Calculated properties

* magnesium cadmium zinc sulfide MgCd4ZnS6 [P3m1, No. 156]: DFT-PBEsol bulk modulus 62 GPa
* lithium cadmium phosphide LiCdP [R-3m, No. 166]: hybrid DFT (HSE06) calculated band gap 1.57 eV [observed: LiCdP (half-Heusler, F-43m): band gap 1.3 eV]
* ordered Na0.5Li0.5S [P-6m2, No. 187]: HISS calculated smallest direct gap 3.252 eV, hole mass (harmonic mean over directions) 0.841 m_e, elastic constant C11 36.60 GPa, elastic constant C12 56.33 GPa, elastic constant C13 -5.12 GPa, elastic constant C33 114.3 GPa
* ordered HfSi0.75Ge0.25 [Pm, No. 6]: AM05 energy of formation -0.88 eV per atom
* InGa3PSb2As [Pmm2, No. 25], under uniaxial strain of -3% in the [001] direction: SevenNet-l3i5 (machine-learned potential) volume 27.0 Å³ per atom
* lead bismuth niobium oxide Pb2BiNbO6 [P4/mmm, No. 123]: DFT (r2SCAN) (remark: without LO-TO splitting) top optical phonon 709 cm⁻¹
* CaLuNi2As2 [P-3m1]: DFT-PBEsol resistivity times mean free path, ρλ (in the basal plane) 14.77 10⁻¹⁶ Ω m², resistivity times mean free path, ρλ (along c) 126.2 10⁻¹⁶ Ω m², Poisson's ratio (Hill average) 0.292, longitudinal speed of sound in a polycrystal 4.639 km/s, transverse speed of sound in a polycrystal 2.513 km/s, elastic Debye temperature 319.7 K
* C2H6Zn [P21/c, No. 14]: rVV10 (remark: doubtful: two programs disagree under rVV10) volume 9.7 Å³ per atom
* K2CdCl2Br2 [I4/mmm]: WC energy of formation -1.64 eV per atom
* CsOsF6 [R-3], +3% uniaxial strain along [1-100]: vdW-DF-cx largest spin moment on one atom 2.166 μB
* Sc2Si4O11 [P-1]: r2SCAN+rVV10 energy of formation -3.17 eV per atom
* ordered AlSe0.5S0.5 [P2/m, No. 10]: DFT (r2SCAN) hole mass (harmonic mean over directions) 1.026 m_e